DFT results

| Crystal | Symmetry | Theory | Result |
|---|---|---|---|
| orthorhombic TaReTe4 | Pmmn | rev-vdW-DF2 | mass density 9.413 g/cc; average nearest-neighbor distance 2.726 Å; cell parameter a 3.571 Å; lattice constant b 14.09 Å; c lattice constant 6.154 Å; average nearest-neighbor distance at the 10-coordinate Ta site 3.080 Å |
| hexagonal In5C3As | P6_3mc | r²SCAN | mass density 6.582 g/cc; average nearest-neighbor distance 2.317 Å; cell parameter a 3.845 Å; c lattice constant 27.00 Å; average nearest-neighbor distance at the 4-coordinate As site 2.569 Å |
| GeIrF6 | P3 | r²SCAN | mass density 6.107 g/cc; average nearest-neighbor distance 1.918 Å; cell parameter a 4.992 Å; c lattice constant 14.32 Å |
| SmAg2Zn | R-3m | PBEsol | mass density 8.339 g/cc; average nearest-neighbor distance 2.774 Å; cell parameter a 4.523 Å; c lattice constant 14.55 Å; smallest separation between any silver atom and another atom 2.684 Å |
| orthorhombic Ba3Cu | Cmmm | r²SCAN | mass density 3.638 g/cc; average nearest-neighbor distance 3.211 Å; cell parameter a 6.702 Å; lattice constant b 14.02 Å; c lattice constant 4.620 Å; average nearest-neighbor distance at the 6-coordinate Cu site 3.227 Å |
| Nb2MoTe6 | C2/m | r2SCAN+rVV10 | mass density 7.162 g/cc; average nearest-neighbor distance 2.727 Å; cell parameter a 17.65 Å; lattice constant b 3.646 Å; c lattice constant 8.124 Å; angle between the a and c axes of the conventional cell 111.7 degrees |
| orthorhombic Fe5Ni7 | Cmmm | r²SCAN | mass density 8.610 g/cc; average nearest-neighbor distance 2.484 Å; cell parameter a 5.066 Å; lattice constant b 15.18 Å; c lattice constant 3.461 Å; average nearest-neighbor distance at the 12-coordinate Fe site 2.510 Å |
| CaPt2ZnSn | P4/nmm | r²SCAN | mass density 10.07 g/cc; average nearest-neighbor distance 2.716 Å; cell parameter a 4.227 Å; c lattice constant 11.34 Å; average nearest-neighbor distance at the 5-coordinate Sn site 2.643 Å |